DFT results

Formula & Symmetry & Functional & Result \\
\hline
cesium rubidium manganese chloride Cs2RbMn2Cl7 & I4/mmm & r2SCAN+U+rVV10 & absolute value of eQV_zz/h at the rubidium nucleus 1.10 MHz; highest Rb NQR frequency 0.549 MHz; Mn-site Vzz -1.22 ×10²¹ V/m²; Mn-site field-gradient asymmetry parameter 0.00; absolute value of eQV_zz/h at the manganese nucleus 9.71 MHz; highest Mn NQR frequency 2.91 MHz \\
Sr-Ir-Al compound Sr2Ir2Al & Immm & DFT (r2SCAN) & Drude plasma frequency 3.87 eV; rms electron group velocity at EF 6.08 ×10⁵ m/s; ρ0λ product 21.6 ×10⁻¹⁶ Ω m²; lowest free-carrier plasma energy 2.47 eV; maximum plasma frequency 4.45 eV; ρ0λ along the best axis 17.5 ×10⁻¹⁶ Ω m² \\
lithium thallium protactinium telluride LiTl3Pa2Te6 & C2/m & r2SCAN+rVV10 & electron band mass 7.60 m₀ \\
Rh2AuIn4 & R-3m & DFT (r2SCAN) & minimum rhodium–indium bond distance d_min 2.69 angstrom; minimum rhodium–gold bond distance d_min 2.80 angstrom \\
K2VP2S7 & C2/m & r2SCAN+rVV10 & density-of-states mass of conduction electrons 8.3 m₀; Nc at room temperature 6e+20 per cm³; separation between the lowest conduction band and the next one of the same spin 1.09 eV; effective mass (holes) 8.5 m₀; density-of-states mass md* for holes 6.5 m₀; NV (300 K) 4.1e+20 per cm³ \\
manganese arsenide Mn3As7 & Im-3m & hybrid DFT (HSE06) & calculated band-gap energy 0.00 eV \\
Cs2Hg2Te2S & C2/m & r2SCAN+rVV10 & distance to the convex hull 21 meV/atom; cohesive energy (E_coh) 2.35 eV/atom; volumetric mass density 6.10 g/cc; DFT+SOC formation energy -0.770 eV/atom \\
CrTi3V2(PO4)6 & R3 & r2SCAN+U & energy offset ΔE to the next same-spin valence band 0.60 eV; splitting between the highest spin-up and highest spin-down valence states 0.25 eV \\